First-principles data

formula; space group; method; result
trigonal Zr₆Y₂SrN₉; P3̄m1, trigonal; r2SCAN; average volume per atom 13.1 A^3/atom
tetragonal Zr₄CN; I4₁md, tetragonal; r2SCAN; "crystal elongation from the Wulff construction 1.08; equilibrium crystal shape (ECS) flatness 1; Wulff area fraction of the main facet family 48 %; area-averaged γ of the equilibrium crystal shape (ECS) 2.05 J/m^2; energy of formation for a particle 5 nanometres in size -0.770 eV per atom; ECS sphericity 0.94"